DFT results

compound  space group  system  functional  remark  result  experimental value
zinc oxide(10-10) surface  #186  a half-occupied layer of ZnO termination above ZnO, from the bulk band edges  HSE06  -  CBM depth below vacuum 4.28 eV  ZnO (hexagonal, P63mc): electron affinity = 4.57 eV
BaLaAgSe3  Cmcm  (130) surface, ending in Ag over BaSe, from the bulk band edges  HSE06  -  ionization potential (IP) 4.78 eV  -
B-tantalum pentoxide  -  Mo_i  r2SCAN with HSE06 band edges  -  (+/0) charge transition level above the VBM 3.63 eV; (+/0) charge transition level below the CBM 1.07 eV  -
Sn0.75Ge0.25Se  #62  random solid solution  r2SCAN+rVV10  -  atomic volume 26.4 Å³/atom  -
Ag2InBS4  #82  Mg_In  HSE06  -  (0/-) charge transition level above the VBM 0.11 eV; (0/-) charge transition level below the CBM 2.04 eV  -
C13H14Cl2N2Zn(001) surface  #11  Cl termination above 2 H, from the bulk band edges  r2SCAN+rVV10  -  CBM depth below vacuum 3.33 eV  -
KTlO2  #166  H_i  HSE06  -  (+/0) charge transition level above the VBM 2.05 eV; (+/0) charge transition level below the CBM 0.03 eV  -
YSnF7(10-1) surface  #14  YF2 termination above 3 F  r2SCAN  -  filled surface-state position with respect to the VB maximum 1.25 eV; average surface stress (fxx + fyy)/2 (positive in tension) 0.2 N/m  -
BiMoO4  #63  -  r2SCAN  -  net magnetic moment μ 0.00 μ_B/atom  -
Gd2C2BrCl  #8  -  r2SCAN+rVV10  -  atomic volume 21.2 Å³/atom  -
Cu2ZnGeTeS3(20-1) surface  #8  Zn termination above 2 S, from the bulk band edges  HSE06  -  CBM depth below vacuum 4.81 eV  -
PrMn4Al8  I4/mmm  (110) surface, ending in 2 Al over 2 Al and 2 Mn  r2SCAN  -  E_vac − EF 4.05 eV  -
AgCuGa2Se4(101) surface  #82  Se termination above Ga, from the bulk band edges  HSE06  -  ionization potential (IP) 5.88 eV  -
BaCu(SeO3)2  C2/c  (010) surface, ending in half a plane of O over half a plane of O and 2 O  r2SCAN  -  depth of empty surface states below the conduction band minimum 0.56 eV; average surface stress (fxx + fyy)/2 (positive in tension) -0.4 N/m  -
palladium selenite  #12  O_i, at the chemical potentials of the host's decomposition phases  r2SCAN+rVV10 with HSE06 band edges  further charges may be stable  formation energy (charge +1, Fermi level at VBM) 1.52 eV; formation energy (charge 0, Fermi level at VBM) 2.19 eV; formation energy (charge -1, Fermi level at VBM) 4.28 eV  -
BaGa2O3S(100) surface  #44  Ga2S termination above 2 O, from the bulk band edges  r2SCAN  -  ionization potential (IP) 6.77 eV  -
Mg4NiPt3  I4/mmm  (100) surface, ending in Mg4NiPt3 over Mg4NiPt3  r2SCAN  -  outward relaxation of surface Mg atoms relative to the slab center 0.13 angstrom; outward relaxation of surface Ni atoms relative to the slab center -0.24 angstrom; outward relaxation of surface Pt atoms relative to the slab center -0.14 angstrom  -
Rb3MnH5(110) surface  #140  Rb2H2 termination above Rb, from the bulk band edges  r2SCAN  -  CBM depth below vacuum 1.24 eV  -
Hf6CO  #163  single iridium impurity atom  r2SCAN  it replaces O; with a chemical potential of -5.67 eV for the replaced atom  heat of solution with respect to the pure elemental solute 0.55 eV  -
InAl2Sb3(010) surface  #9  InAlSb2 termination above Al2Sb2, from the bulk band edges  HSE06  -  ionization potential (IP) 5.09 eV  -
MgZn2N2  #164  Zn_N  r2SCAN with HSE06 band edges  further charges may be stable  emission linewidth at room temperature for hole capture by the +2 charge state 0.41 eV  -
Sc4Ni3Zn(101) surface  #123  a half-occupied layer of NiZn termination above 2 Sc  r2SCAN  -  surface formation energy 1.56 J m⁻²  -
Bi0.5Y0.5VO4  #141  random solid solution  r2SCAN  -  atomic volume 13.8 Å³/atom  -
CaPdPb(11-20) surface  #189  Pd (out of 3 Pd) termination above 2 Pb  r2SCAN  -  E_vac − EF 4.26 eV  -